r2SCAN meta-GGA gives Ni8SiP2 (Immm, orthorhombic) a principal EFG component V_zz at the Si site of 2.16 ×10²¹ V/m², a η_Q(Si) of 0.19, a principal EFG component V_zz at the P site of -1.35 ×10²¹ V/m² and a η_Q(P) of 0.74.
r2SCAN meta-GGA predicts that Zn6RhMgSr2 (R-3m, rhombohedral) has a principal EFG component V_zz at the Mg site of -1.49 ×10²¹ V/m², a η_Q(Mg) of 0.00, a size of the Mg NMR quadrupolar coupling C_Q of 7.19 MHz and a Mg NQR frequency ν_NQR (highest line) of 2.16 MHz.
r2SCAN meta-GGA gives Zn2Ti (Fd-3m, cubic) a principal EFG component V_zz at the Ti site of 0.00 ×10²¹ V/m², a principal EFG component V_zz at the Zn site of 1.87 ×10²¹ V/m², a η_Q(Zn) of 0.00, a size of the Zn NMR quadrupolar coupling C_Q of 5.53 MHz and a Zn NQR frequency ν_NQR (highest line) of 1.66 MHz.
r2SCAN meta-GGA gives ReBa2TlN4 (P2_1/m, monoclinic) a principal EFG component V_zz at the Tl site of -18.9 ×10²¹ V/m², a η_Q(Tl) of 0.71, a principal EFG component V_zz at the Re site of -10.1 ×10²¹ V/m², a η_Q(Re) of 0.29, a size of the Re NMR quadrupolar coupling C_Q of 475 MHz and a Re NQR frequency ν_NQR (highest line) of 140 MHz.
r2SCAN meta-GGA gives HfAg2F6 (P2_1/c, monoclinic) a principal EFG component V_zz at the Ag site of 3.29 ×10²¹ V/m², a η_Q(Ag) of 0.70, a principal EFG component V_zz at the Hf site of 7.68 ×10²¹ V/m², a η_Q(Hf) of 0.36, a size of the Hf NMR quadrupolar coupling C_Q of 626 MHz and a Hf NQR frequency ν_NQR (highest line) of 132 MHz.
r²SCAN+rVV10 gives C19H16ClNO3 (P2_1, monoclinic) a principal EFG component V_zz at the N site of -2.51 ×10²¹ V/m², a η_Q(N) of 0.13, a size of the N NMR quadrupolar coupling C_Q of 1.24 MHz, a N NQR frequency ν_NQR (highest line) of 0.970 MHz, a principal EFG component V_zz at the Cl site of 34.7 ×10²¹ V/m² and a η_Q(Cl) of 0.11.
r2SCAN meta-GGA predicts that Nb2Ti2LaNa3O12 (C2, monoclinic) has a principal EFG component V_zz at the La site of -13.1 ×10²¹ V/m², a η_Q(La) of 0.95, a size of the La NMR quadrupolar coupling C_Q of 65.4 MHz, a La NQR frequency ν_NQR (highest line) of 12.7 MHz, a principal EFG component V_zz at the Ti site of 1.37 ×10²¹ V/m² and a η_Q(Ti) of 0.18.
r2SCAN meta-GGA predicts that ScHfZnAl (P4mm) has a principal EFG component V_zz at the Sc site of -0.35 ×10²¹ V/m², a η_Q(Sc) of 0.00, a size of the Sc NMR quadrupolar coupling C_Q of 1.88 MHz, a Sc NQR frequency ν_NQR (highest line) of 0.402 MHz, a principal EFG component V_zz at the Hf site of 6.58 ×10²¹ V/m² and a η_Q(Hf) of 0.00.
r2SCAN meta-GGA predicts that Sn2AgSr (Cmcm, orthorhombic) has a principal EFG component V_zz at the Sn site of 10.3 ×10²¹ V/m² and a η_Q(Sn) of 0.88.
r²SCAN+rVV10 predicts that PuAuCsSe3 (Cmcm, orthorhombic) has a principal EFG component V_zz at the Cs site of 6.04 ×10²¹ V/m², a η_Q(Cs) of 0.50, a size of the Cs NMR quadrupolar coupling C_Q of 0.501 MHz and a Cs NQR frequency ν_NQR (highest line) of 0.105 MHz.
r2SCAN meta-GGA predicts that Cu4ScY2Ge4 (Immm, orthorhombic) has a principal EFG component V_zz at the Cu site of -2.05 ×10²¹ V/m², a η_Q(Cu) of 0.74, a size of the Cu NMR quadrupolar coupling C_Q of 10.9 MHz and a Cu NQR frequency ν_NQR (highest line) of 5.93 MHz.
r2SCAN meta-GGA gives Sc6NS2 (P21/c) a principal EFG component V_zz at the N site of 1.10 ×10²¹ V/m², a η_Q(N) of 0.28, a size of the N NMR quadrupolar coupling C_Q of 0.545 MHz, a N NQR frequency ν_NQR (highest line) of 0.447 MHz, a principal EFG component V_zz at the S site of 1.68 ×10²¹ V/m² and a η_Q(S) of 0.60.